DFT results

With PBEsol, we obtain for ordered Ge0.25Si0.75 (space group R3m, rhombohedral) a volume of 21 Å³/atom.

Calculations on Co incorporated on the In sublattice in ordered In0.5Ga0.5Se (space group R3m, rhombohedral) (site fraction 1/7) with LDA (remark: doubtful) yield a net spin moment of the cell of 2.074 μB.

With r2SCAN+D4, we obtain for N incorporated on the S sublattice (site 2 of 5) in ordered Hg0.4Zn0.6S (space group Cm, monoclinic) (site fraction 1/15) (remark: doubtful: it includes the strain energy of another functional's geometry) a substitution energy of 3.4 eV.

With PBE, we obtain for ordered MgS0.5Se0.5(11-20) surface (space group P3m1, trigonal) (10.4 Å thick) an ionization potential of 6.3 eV.

Calculations on W3Ge2Si4 (space group C2/m, monoclinic) with PBEsol yield a volume of 14 Å³/atom.

With PET-OMAD-S (machine-learned potential), we obtain for In2GaTe2Se (space group P3m1, trigonal) a bulk modulus of 47 GPa.

With MACE-MPA-0 (machine-learned potential), we obtain for a neutral O interstitial in Sc3AlN4 (space group Pm-3m) (32-atom cell, from the pure elements) a formation energy of 0.2 eV.

With PBEsol+D3(BJ), we obtain for θ-aluminium oxide(100) surface (space group C2/m, monoclinic) (11.5 Å thick) an electron affinity of 2.8 eV. In the lab, Al2O3 (phase not stated) shows an electron affinity of 1.92 eV.

With PBEsol, we obtain for the (11-20) face of La2IrAgSb2 (lanthanum iridium silver antimonide) (space group R3m, rhombohedral) (9.5 Å thick) an electron affinity of 3.4 eV.

Calculations on a neutral Sb antisite on the In site (next to 1 As, 1 P and 2 Sb) in In4PAs2Sb (space group Pm, monoclinic) (32-site supercell) with PBE+D3 (remark: doubtful) yield a net spin moment of the cell of 0.334 μB and a largest spin moment on one atom of 0.122 μB.

With TPSS, we obtain for ordered Si1.5Ge0.5C (space group P21, monoclinic) a density of states within about 0.4 eV of the Fermi level of 0.182 states/eV per atom.

Calculations on r-boron nitride (space group R3m, rhombohedral) with rev-vdW-DF2 (remark: doubtful) yield a hole mass (harmonic mean over directions) of 0.928 m_e.

Calculations on C incorporated on the N sublattice (next to 3 Ge and 1 Mg) in magnesium germanium nitride (MgGeN2) (space group R3m, rhombohedral) (site fraction 1/14) with PBEsol (remark: doubtful: the moment doesn't fit the electron count, so bands are partly filled on this k-mesh) yield a net spin moment of the cell of 0.897 μB and a largest spin moment on one atom of 0.101 μB.

With PBE, we obtain for intermetallic Mo12CoPtAl2 (space group Fm-3, cubic) a formation energy of -0.1 eV/atom.

With PBE+rVV10L, we obtain for a free-standing 2D crystal of W2MoTe2SSe3 (remark: doubtful) an electron affinity of 3.5 eV.

With r2SCAN+SOC, we obtain for a neutral missing Nb atom in a sheet of niobium(IV) sulfide (NbS2) (36-site supercell) a work function of 6.2 eV.

With MACE-MPA-0 (machine-learned potential), we obtain for ilmenite-type calcium metastannate(0001) surface (10.2 Å thick) a surface energy of 0.9 J/m2.

Calculations on a neutral Al-on-Ga antisite (site 2 of 4) in Ga2AlAs3 (space group P3m1) (36-atom cell, from the pure elements) with PET-MAD-S 1.6 (machine-learned potential) yield a formation energy of -0.3 eV.

Calculations on Ag3In2BiO6 (silver indium bismuth oxide) (space group C2/m, monoclinic) with PBE yield a shear modulus (Hill average) of 22.59 GPa, a Young's modulus (Hill average) of 62.85 GPa, a highest zone-centre vibration of the computed cell of 543.9 cm⁻¹, a Poisson's ratio (Hill average) of 0.391, a longitudinal speed of sound in a polycrystal of 4.231 km/s and a transverse speed of sound in a polycrystal of 1.787 km/s.

With LDA, we obtain for ordered AlP0.8As0.2 (space group R3m, rhombohedral) (remark: doubtful: it includes the strain energy of another functional's geometry) a formation energy of -0.6 eV/atom.

With PBEsol, we obtain for YInB2N4 (space group Cm, monoclinic) a calculated smallest direct gap of 0.690 eV.

With r2SCAN+rVV10, we obtain for carborundum (SiC) (space group P63/mmc, hexagonal) a density of states within about 0.2 eV of the Fermi level of 0.087 states/eV per atom.

With PBE, we obtain for a neutral Ge vacancy (site 1 of 2) in Si2CGe (space group Pm) (32-atom cell, from the pure elements) (remark: doubtful: it includes the strain energy of another functional's geometry) a formation energy of 0.8 eV.

With r²SCAN, we obtain for ordered Hf0.5Zr0.5O2(001) surface (space group P21/c, monoclinic) (10.7 Å thick) (remark: doubtful: it includes the strain energy of another functional's geometry) a surface energy of 1.6 J/m2.